At the vdW-DF2 level, the Ta_Mo[0] defect (next to 4 Mo and 4 Ta) in TaNbMo2 (Pmmm) (32-atom cell, from the pure elements) (remark: doubtful: it includes the strain energy of another functional's geometry) shows a ΔEf of 0.3 eV.
At the BEEF-vdW level, Y2MnIr4Si3 (P-4m2) (remark: not the ground state) shows an average DOS within approximately ±0.4 eV of the Fermi level of 0.586 states/eV per atom, a near-EF spin polarization of -10.96 % and a maximum atom-resolved spin moment of 3.076 μB.
At the WC level, Ca2Ag (P-62m) (remark: doubtful: it includes the strain energy of another functional's geometry) shows a ΔHf of -0.2 eV/atom.
At the r²SCAN+rVV10 level, Mn substituting for Pd in PdAl2 (Fm-3m) (1 in 16) (remark: doubtful) shows an average DOS within approximately ±0.4 eV of the Fermi level of 0.345 states/eV per atom and a net spin magnetisation per cell of 3.6 μB.
At the MS1 level, the Ga_In defect (next to 1 As and 3 Sb) in In3AlAs2Sb2 (R3m) (1 in 12) (remark: doubtful: it includes the strain energy of another functional's geometry) shows a substitutional energy of -0.2 eV.
At the HSE06 hybrid DFT level, Ca5Ge3O11 (P-1) shows a ΔHf of -2.6 eV/atom.
According to r2SCAN meta-GGA, PtCu (Pm-3m) has an a of 2.991 Å, a crystal density of 16.05 g cm⁻³, a mean nearest-neighbor separation of 2.590 Å and a mean nearest-neighbour (NN) distance of platinum for a coordination number of 8 of 2.590 Å. Experiment gives PtCu (rhombohedral mineral, R-3m) a density of 15.63 g/cm³ (calculated from X-ray cell).
According to DSH, a neutral V-on-Ta antisite in TaVO5 (Pmc21) (28-atom cell) has a calculated widest DOS gap near the Fermi level EF of 3.805 eV and a calculated highest occupied to lowest unoccupied eigenvalue gap of 3.805 eV.
According to MACE-MPA-0+D3(BJ) (machine-learned potential), Rh4BiP3S4 (R3) has a transverse acoustic velocity vT in polycrystalline form of 3.307 km/s and a θD from the mean sound velocity of 433.6 K.
At the DFT-LDA level, the Bi_Se defect (site 2 of 2) in selenious anhydride (SeO2) (Pmc21) (1 in 8) (remark: doubtful: it includes the strain energy of another functional's geometry) shows a substitutional energy of 0.0 eV.
According to r²SCAN+rVV10, the V_Ti[0] defect in TiPbO4 (I41md) (24-atom cell) has a maximum atom-resolved spin moment of 0.568 μB.
At the HSE06 hybrid DFT level, the (11-20) facet of NiAgF2 (R-3m) (7.3 Å film) shows a magnetization M of 0.5 μB per atom.